First-principles data

formula  symmetry  case  theory  remark  result
m-ZrO$_2$  -  $\mathrm{C_{O}}$–$\mathrm{F_{O}}$ center, charge 0, spin 1/2, on the O site with 4 Zr at a mean 2.21 Å and the O site with 3 Zr at a mean 2.09 Å, about C1 symmetry, nucleus: F with 3 Zr at 2.12 to 2.35 Å, part of the defect, 2.64 Å from the atom with the most spin  PBEsol on HSE06 geometries  this charge is never the stable one  integrated spin magnetization in the atom's Voronoi volume 0.000 electrons
a 2-atom Mn cluster on monolayer 1T-HfS2  -  lowest form found, unreacted with the surface  DFT-PBEsol  the same calculation in r2SCAN+rVV10 missed its lab check; a cluster changed between flat and heaped in this method  energy per atom to break the cluster up completely into isolated adatoms on the surface -0.36 eV; single-atom removal energy, referenced to an isolated adatom on the surface -0.72 eV; binding energy per atom relative to free atoms (positive = bound) 3.05 eV
amorphous Zr2Al2O7  -  reaction Zr-O + HCl → Zr-Cl + H-O of one molecule with one Zr-O bond, at one 2.17 Å bond picked for a low transition state and for a low product, with the attacked Zr bonded to 7 O, and the leaving O to 1 Al and 2 Zr at angles of 99° and 138° to the bond  rev-vdW-DF2 on r2SCAN+rVV10 geometries  the same calculation in r2SCAN+rVV10 missed its lab check on reaction energies; a learned potential made the glass; other bonds change too; the search is unsure in glasses with a metal; the molecule falls apart with no barrier; the attacked bond doesn't fully break  E(product) − E(empty glass) − E(free molecule) 0.01 eV
pristine Ir(111)  -  band of the symmetric N-C stretch of CH3 bonded to N (one mode per cell) at the reacting site before the step SiMe3* → SiMe2* + Me* (earlier: SiMe3(NMe2) dissociates at its bond to NMe2), simulation cell of 1.0 nm²  DFT-PBEsol  -  average interatomic distance in the bonds that stretch 1.464 angstrom
single copper adatom supported on monolayer ZrS$_2$ in the 1T phase  -  -  r2SCAN+rVV10  this method missed its lab check on barriers; may depend on the cell and k-mesh  lowest hopping diffusion barrier 0.586 eV
gas-phase ligand exchange via proton transfer RhCl3 + CH3C(O)OH → Rh(CH3C(O)O)Cl2 + HCl  -  -  ωB97M-V//ωB97X-D3(BJ)  -  singlet-path transmission coefficient κ (Eckart tunneling, highest TS, 100 °C) 1; singlet-path transmission coefficient κ (Eckart tunneling, highest TS, 200 °C) 1; singlet-path transmission coefficient κ (Eckart tunneling, highest TS, 300 °C) 1; singlet-path transmission coefficient κ (Eckart tunneling, highest TS, 400 °C) 1
substitutional Zn on an Hf site near the amorphous HfO$_2$/amorphous InGa$_3$Zn$_2$O$_8$ interface  -  interface 2, 5.6 Å into amorphous HfO$_2$, O coordination 7, Fermi energy at the top of the a-InGa$_3$Zn$_2$O$_8$ valence band, referenced to hcp Zn and hcp Hf  DFT-r2SCAN  one site in one model; includes a wider rearrangement of the stack; not checked against measurements  formation energy (q = -2) 10.04 eV
hydroxylated monoclinic HfO2(001), with 7.6 bridging OH per nm²  -  F atom (bonded to Mo; F-Mo 1.84 Å; one of 2 alike) of intact adsorbed MoF6, coverage 0.95 per nm²  PBEsol ΔSCF on r2SCAN+rVV10 geometries  not checked against measurements; at best metastable, as a reacted form is lower; less sure, as electrons probably drifted into a level that the hole pulls down  F 1s binding energy minus that of F bonded to Mo in gaseous MoF$_6$ -2.92 eV
reaction H2* → 2 H* on Si-terminated MnP-type RhSi(011) (axes b < a < c) precovered with 15.2 H per nm²  -  A = 1.58 nm²  r2SCAN+rVV10//rev-vdW-DF2  the same calculation in rev-vdW-DF2 missed its lab check on clean surfaces' barriers  forward activation barrier from the adsorbed reactant 0.22 eV; reverse barrier height, E$_b$,rev, from products at infinite separation on the surface 0.14 eV; transition-state energy relative to that on the clean surface, both referenced to the gas phase 0.08 eV
W interstitial in hydrogenated amorphous silicon nitride (a-SiN:H, 20 at.% H)  -  total cell charge 0, mean over cells of the lowest-energy site  DFT-r2SCAN  the glass is a bond-switching model  net Bader charge of W 1.37 e; total magnetization 1 μ_B
BN  F$\bar{4}$3m  $\mathrm{Rh_{B}}$ center, Δμ$_i$ = 0 for all elements, relative to the elemental phases  rev-vdW-DF2 with HSE06 band edges  not converged with the cell's size; not checked against measurements  defect formation enthalpy with the Fermi energy at midgap 11.37 eV; most stable charge state with the Fermi level at midgap 0.00 e
single Cu adatom on clean GaAs(110)  -  -  transition-state theory on r2SCAN+rVV10  this method missed its lab check on barriers; the search for paths was incomplete; the adatom is metastable, as it's lower once it enters or rearranges the surface; the prefactor is assumed, and may be tenfold off  Γ$_{hop}$ per path in the second easiest direction at 25 °C 88000 s⁻¹; Γ$_{hop}$ per path in the second easiest direction at 100 °C 2.7e+06 s⁻¹; Γ$_{hop}$ per path in the second easiest direction at 250 °C 1.4e+08 s⁻¹; Γ$_{hop}$ per path in the second easiest direction at 400 °C 1.2e+09 s⁻¹
hydroxylated (001) surface of anatase TiO$_2$, bearing 4.7 terminal OH groups per square nanometre  -  reaction O-Ti(NMe2)3* + OH → O-Ti(NMe2)2(OH)* + NMe2 (ligand's substitution by a radical; following O-H* + Ti(NMe2)4 → O-Ti(NMe2)3* + HNMe2; the grafted Ti is bonded to one O of the surface), surface supercell of 1.28 nm²  rev-vdW-DF2//r2SCAN+rVV10  not checked against measurements; the starting surface has a lower form  energy of reaction between isolated reactants and isolated products -1.68 eV
pristine Ru(0001)  -  band of the antisymmetric N-C stretch of CH3 bonded to N (mixed with the rock of CH3 bonded to N; the higher in wavenumber of 2 such; 4 modes per cell) at the reacting site after the step Hf(NMe2)4 → Hf(NMe2)3* + NMe2*, simulation cell of 1.0 nm²  r2SCAN+rVV10  such values missed their lab check in r2SCAN+rVV10; the product may have lower forms  lowest harmonic frequency in the band 1131 cm-1; harmonic vibrational frequency of the band's highest mode 1170 cm-1
amorphous Ga-Zn oxide (Ga:Zn = 1:2)  -  Ga atom (bonded to 4 O; 3.86 Å from the defect) at an O vacancy holding one H (charge +1; as H on metal; the missing O was bonded to 2 Ga and 1 Zn; nearest metals Ga at 2.1 Å, Zn at 2.3 Å, Ga at 2.4 Å, Ga at 3.0 Å and Zn at 3.2 Å)  HSE06 on r2SCAN geometries  such values missed their lab check; a learned potential made the glass; includes a lasting rearrangement of the glass  ⁷¹Ga C_Q 22.9 MHz
3C-GaP  -  $\mathrm{O_{P}}$–$\mathrm{V_{Ga}}$ center, charge -2, atom: Ga with 1 O at 1.99 Å and 3 P at 2.38 to 2.40 Å, 2.0 Å from the defect  PBEsol ΔSCF on r2SCAN geometries  such values missed their lab check, which had only other elements; one k-point can split like atoms by about 0.3 eV; it probably gave Ga-O's shift in GaAs the wrong sign  Ga 2p core-level shift relative to the perfect crystal -0.09 eV
amorphous 5:1:3 indium-gallium-zinc oxide  -  O atom (bonded to 4 In; 3.45 Å from the defect) at an O vacancy with one H 2.4 Å away (charge -1; as H on metal; the missing O was bonded to 2 In, 1 Ga and 1 Zn; the metals nearest to the vacant site are In at 1.5 Å, In at 1.8 Å, Zn at 2.6 Å, Ga at 2.9 Å and Zn at 3.7 Å)  LAK on r2SCAN geometries  such values missed their lab check; a learned potential made the glass; it may ionize in a larger cell; metals trap two of the electrons, and in HSE06 such forms are almost never as stable as charge +1  NQCC C_Q for ¹⁷O -1.04 MHz
(101)-oriented alpha-cristobalite SiO$_2$ with 4.9 Q3 Si-OH surface sites per nm²  -  band of the C-H stretch of CH3 bonded to Mo (one mode per cell) at the reacting site after the step O-MoCl4* + AlMe3 → O-MoMeCl3* + AlMe2Cl (earlier: MoCl5 binds at O-H and loses Cl as HCl), simulation cell of 1.6 nm²  rev-vdW-DF2  not checked against measurements; the product may have lower forms  absolute IR intensity A per cell (E-field perpendicular to the surface) 0.2 km/mol
substitutional Ga on an Hf site near the amorphous HfO$_2$/amorphous InGaZn$_4$O$_7$ interface  -  1.2 Å into the amorphous HfO2 from interface 2, at a site bonded to 6 O, Fermi level at the VBM of amorphous InGaZn4O7, against α-Ga and hcp Hf  HISS  one site in one model; a hybrid's energy for a metal is a doubtful reference; not checked against measurements  formation energy (q = +1) 5.18 eV; formation energy (q = 0) 7.06 eV
amorphous 3:2:1 indium-gallium-zinc oxide  -  O atom (of a hydroxyl; neighbours Ga at 1.90 Å (which has 5 O), Zn at 1.95 Å (4 O), In at 2.65 Å (6 O); H at 1.002 Å; 1.0 Å from the defect) at interstitial H (charge -1; as a hydroxyl; nearest metals Ga at 2.4 Å, Ga at 2.5 Å, Zn at 2.5 Å, In at 2.7 Å and In at 2.7 Å)  HSE06 on r2SCAN geometries  such values missed their lab check; a learned potential made the glass; it may ionize in a larger cell; metals trap two of the electrons, and in HSE06 such forms are almost never as stable as charge +1  NQCC C_Q for ¹⁷O 4.29 MHz; electric field gradient asymmetry parameter 0.49
reaction HfH(Cp)* → Hf(Cp)* + H* on Hf/N-terminated HfN(100)  -  -  r2SCAN+rVV10//rev-vdW-DF2  the same calculation in rev-vdW-DF2 missed its lab check  forward activation barrier from the adsorbed reactant 1.19 eV
gas-phase C$_2$H$_4$⁺ formation via e⁻ + Cr(C$_2$H$_4$)(CO)$_5$ → Cr(CO)$_5$ + C$_2$H$_4$⁺ + 2e⁻  -  -  ωB97M-V//ωB97X-D3(BJ)  not checked against measurements  thermochemical threshold E$_{th}$(0 K) 11.34 eV
elementary step MoOI$_2$* + * → MoI$_2$* + O* on Mo$_5$Si$_3$(110) with Si termination  -  -  harmonic transition-state theory on rev-vdW-DF2  this method missed its lab check on barriers; the saddle has no imaginary mode on a rigid slab  lg(k$_{fwd}$/s⁻¹) at 200 °C 9.3; lg(k$_{fwd}$/s⁻¹) at 300 °C 9.9; lg(k$_{fwd}$/s⁻¹) at 400 °C 10.4; common logarithm of the rate constant of the back reaction in s⁻¹ per site, at 300 °C and unit coverages 3.0
the reaction NiCp(NO)* → Ni(cyclo[CCHCHCHCH])(NO)* + H* on Ni-terminated δ-Ni2Si(100) (axes b < a < c) precovered with 15.3 Si per nm²  -  1.05 nm² cell  harmonic transition-state theory on r2SCAN+rVV10//rev-vdW-DF2  the same calculation in rev-vdW-DF2 missed its lab check on clean surfaces' barriers; a lower path, on which other bonds change too, may exist  lg(k$_{fwd}$/s⁻¹) at 200 °C -10.6; lg(k$_{fwd}$/s⁻¹) at 300 °C -6.5; lg(k$_{fwd}$/s⁻¹) at 400 °C -3.7; log10 γ at 300 °C, γ = reaction probability per gas-surface collision -0.3